We ran ωB97M-V//ωB97X-D3(BJ) on the gas-phase dissociative electron attachment e⁻ + BiMe2 → BiMe + CH3⁻ (remark: not checked against measurements) and found that its thermochemical threshold at 0 K is 1.76 eV.
When the gas-phase dissociative ionization e⁻ + WF5(OiPr) → WF4(OiPr)⁺ + F + 2 e⁻ is calculated with r2SCAN-D4//ωB97X-D3(BJ) (remark: not checked against measurements), the thermochemical threshold at 0 K is 12.58 eV.
When the gas-phase reaction e + PH2(OH) → OH⁺ + PH2 + 2e is calculated with B2GP-PLYP-D3(BJ)//ωB97X-D3(BJ) (remark: not checked against measurements), the thermochemical threshold at 0 K is 16.63 eV.
When the gas-phase dissociative electron attachment e⁻ + GeHF2Cl → GeF2Cl + H⁻ is calculated with CCSD(T)//ωB97X-D3(BJ) (remark: not checked against measurements), the thermochemical threshold at 0 K is 2.88 eV.
We ran r2SCAN-D4//ωB97X-D3(BJ) on InH⁻ formation by electron attachment to gas-phase InHF with loss of a neutral fluorine atom (remark: not checked against measurements) and found that its thermochemical threshold at 0 K is 3.36 eV.
When dissociative ionization of gas-phase RhFCl by electron impact to give RhCl⁺ + F + 2e⁻ is calculated with PBE0-D3(BJ)//ωB97X-D3(BJ) (remark: not checked against measurements), the thermochemical threshold at 0 K is 12.86 eV.
When dissociative electron capture by gaseous CF3COF to form the CF3⁻ anion and neutral FCO (parent molecule: trifluoroacetyl fluoride) is calculated with CCSD(T)//ωB97X-D3(BJ) (remark: not checked against measurements), the thermochemical threshold at 0 K is 2.09 eV.
When dissociative ionization of gas-phase RuI2(CO)2 by electron impact to give RuI(CO)2⁺ + I + 2e⁻ is calculated with CCSD(T)//ωB97X-D3(BJ) (remark: not checked against measurements), the thermochemical threshold at 0 K is 10.39 eV.
When the gas-phase reaction e + ZrCl3I → ZrCl2I + Cl⁺ + 2e is calculated with PBE0-D3(BJ)//ωB97X-D3(BJ) (remark: not checked against measurements), the thermochemical threshold at 0 K is 17.83 eV.
When the gas-phase reaction e + Zr(NH2)3 → NH2⁺ + Zr(NH2)2 + 2e is calculated with CCSD(T)//ωB97X-D3(BJ) (remark: not checked against measurements; a ground state's spin is unsure), the thermochemical threshold at 0 K is 15.65 eV.
We ran r2SCAN-D4//ωB97X-D3(BJ) on the EI fragmentation of gaseous B(CO) to B⁺ (B(CO) + e⁻ → B⁺ + CO + 2e⁻) (remark: not checked against measurements) and found that its thermochemical threshold at 0 K is 10.68 eV.
We ran B2GP-PLYP-D3(BJ)//ωB97X-D3(BJ) on dissociative ionization of gas-phase AlCl(NH2) by electron impact to give Al(NH2)⁺ + Cl + 2e⁻ (remark: not checked against measurements) and found that its thermochemical threshold at 0 K is 11.66 eV.